DFT results

[M06] ordered MgS0.8Te0.2 (space group I4/m, No. 87): computed E_gap = 3.75 eV
[HSE06 hybrid DFT] TaW3Mo2 (space group P4/mmm, No. 123): computed E_gap = 0.00 eV
[DFT (PBEsol)] Zr6CO2 (10-10) surface (space group P-31m, No. 162), slab thickness = 9.7 Å: computed E_gap = 0.00 eV
[HSE06 hybrid DFT] BaCuAlSi2 (space group I-4m2), (100) surface, 6.5 Å film: computed E_gap = 0.00 eV
[DFT (PBEsol)] Rh5In6 (001) surface (space group Immm, No. 71), slab thickness = 13.6 Å: computed E_gap = 0.00 eV
[HSE06 hybrid DFT] ordered ZrSi0.5Ge0.5O4 (space group I-4m2, No. 119): computed E_gap = 6.53 eV
[HSE06 hybrid DFT] CoPdAs6 (110) surface (space group C2/m, No. 12), slab thickness = 8.9 Å: computed E_gap = 0.00 eV
[HSE06 hybrid DFT] HfTaSi, (001) film, about 7 Å thick (on the ordered crystal's own axes), with Ti for the outermost Hf: computed E_gap = 0.00 eV
[DFT (PBEsol)] CaAgAs (space group P-62m, No. 189): computed E_gap = 0.00 eV
[BEEF-vdW] SrZn2InGa (space group I4mm), (100) surface, 8.8 Å film: computed E_gap = 0.00 eV
[r2SCAN meta-GGA] Ba2MgSeO6 (110) surface (space group Fm-3m, No. 225), slab thickness = 11.2 Å: computed E_gap = 1.44 eV
[HLE17] Ag3AsSe4 (100) surface (space group Pmn21, No. 31), slab thickness = 8.0 Å: computed E_gap = 1.58 eV
[r2SCAN meta-GGA] VPdS2 (11-20) surface (space group P-6m2, No. 187), slab thickness = 6.1 Å: computed E_gap = 0.00 eV
[HISS] LuVO4 (001) surface (space group P2/c, No. 13), slab thickness = 5.1 Å: computed E_gap = 5.27 eV [measured: bulk LuVO4 (I41/amd): band gap 3.8 eV (single crystal)]
[rev-vdW-DF2] Mo3WS4Se4 (space group Pm): computed E_gap = 0.83 eV
[r2SCAN meta-GGA] CoIn4 (space group Pm-3m, No. 221): computed E_gap = 0.00 eV
[HSE06 hybrid DFT] Cs4LiAg3Ti2Te8 (space group C2, No. 5): computed E_gap = 1.73 eV
[HSE06 hybrid DFT] Mo2IrNiGe2 (space group P-4m2, No. 115): computed E_gap = 0.00 eV
[r2SCAN meta-GGA] Fe3Pt2Pd, (101) thin film, thickness ≈ 10 Å, indexed as {301} in the underlying tetragonal cell, Ag substituted for the outermost Pt: computed E_gap = 0.00 eV
[r²SCAN+D4] La5GaSe4 (100) surface (space group I4/m, No. 87), slab thickness = 14.4 Å: computed E_gap = 0.00 eV
[LDA+U] ZnGa2S2Se2 (space group P1, No. 1): computed E_gap = 1.67 eV
[HSE06 hybrid DFT] Sc2Pt5Zn (100) surface (space group Pbam, No. 55), slab thickness = 8.3 Å: computed E_gap = 0.00 eV
[HISS] CaLa4Te5 (100) surface (space group I4/mmm, No. 139), slab thickness = 9.0 Å: computed E_gap = 0.00 eV
[r2SCAN meta-GGA] ordered Hf0.75Zr1.25Au2In (space group Amm2, No. 38): computed E_gap = 0.00 eV
[optB88-vdW] ordered WSi1.5Ge0.5 (010) surface (space group Amm2, No. 38), slab thickness = 6.9 Å: computed E_gap = 0.00 eV
[HISS] Nb2Co2In (101) surface (space group P4/mbm, No. 127), slab thickness = 4.2 Å: computed E_gap = 0.00 eV
[HSE06 hybrid DFT] Pd5Al2 (space group C2/c, No. 15): computed E_gap = 0.00 eV
[HSE06 hybrid DFT] MgRhCuSn (110) surface (space group F-43m, No. 216), slab thickness = 6.7 Å: computed E_gap = 0.00 eV
[HSEsol] CaSn4Se6, (100) thin film, thickness t ≈ 9 Å (ordered-cell indices): computed E_gap = 0.00 eV
[HSE06+D3(BJ)] Nb2CSe2 (space group P-3m1, No. 164): computed E_gap = 0.00 eV
[DFT (PBEsol)] GaAlNP (110) surface (space group Pmc21, No. 26), slab thickness = 6.1 Å: computed E_gap = 2.28 eV
[HSE06 hybrid DFT] HfZr2N (space group Immm), (010) surface, 6.6 Å film: computed E_gap = 0.00 eV